Calculated properties

Task: estimate the r2SCAN-D4//ωB97X-D3(BJ) result for the gas-phase dissociation c-C3F6O → C3F5O (SMILES FC(F)(F)[C]1OC1(F)F) + F (parent molecule: hexafluoropropylene oxide) (remark: not checked against measurements).
Answer: dissociation energy at 0 K 4.92 eV

Q: What does B2GP-PLYP-D3(BJ)//ωB97X-D3(BJ) give for the gas-phase dissociation SiBr(OMe)3 → SiBr(OMe)2 + OCH3 (remark: not checked against measurements)?
A: The dissociation energy at 0 K is 5.16 eV.

Task: estimate the B2GP-PLYP-D3(BJ)//ωB97X-D3(BJ) result for the gas-phase dissociation GaCl2(NEtMe) → GaCl(NEtMe) + Cl (remark: not checked against measurements).
Answer: dissociation energy at 0 K 4.33 eV

Q: What does CCSD(T)//ωB97X-D3(BJ) give for the gas-phase dissociation LaMe2(OH) → LaMe(OH) + CH3 (remark: not checked against measurements)?
A: The dissociation energy at 0 K is 2.58 eV.

Task: estimate the ωB97M-V//ωB97X-D3(BJ) result for the gas-phase dissociation RuMeCl3 → RuMeCl2 + Cl (remark: not checked against measurements; a ground state's spin is unsure).
Answer: dissociation energy at 0 K 2.50 eV

Q: What does CCSD(T)//ωB97X-D3(BJ) give for the unimolecular decomposition of NbO₂Br(g) to NbOBr(g) and O(g) (remark: not checked against measurements; some of this molecule's thresholds have a large triples correction)?
A: The dissociation energy at 0 K is 6.87 eV.

Q: What does B2GP-PLYP-D3(BJ)//ωB97X-D3(BJ) give for the fragmentation of InF into indium and fluorine atoms in the vapor phase (remark: not checked against measurements)?
A: The dissociation energy at 0 K is 5.35 eV.

Q: What does ωB97M-V//ωB97X-D3(BJ) give for the gas-phase dissociation AlMe2(GeH3) → AlMe2 + GeH3 (remark: not checked against measurements)?
A: The dissociation energy at 0 K is 3.02 eV.

Task: estimate the PBE0-D3(BJ)//ωB97X-D3(BJ) result for the gas-phase dissociation MoCl4(NCMe) → MoCl4 + MeCN (NCMe: acetonitrile) (remark: not checked against measurements).
Answer: dissociation energy at 0 K 0.82 eV

Q: What does CCSD(T)//ωB97X-D3(BJ) give for the gas-phase dissociation SnH3(SiMe3) → SnH3 + SiMe3 (remark: not checked against measurements)?
A: The dissociation energy at 0 K is 2.97 eV.

Task: estimate the r2SCAN-D4//ωB97X-D3(BJ) result for the unimolecular decomposition of MoCl₂Br₃(g) to MoClBr₃(g) and Cl(g) (remark: not checked against measurements).
Answer: dissociation energy at 0 K 2.01 eV

Q: What does r2SCAN-D4//ωB97X-D3(BJ) give for the gas-phase dissociation AsCl2(NCO) → AsCl2 + NCO (remark: not checked against measurements)?
A: The dissociation energy at 0 K is 3.14 eV.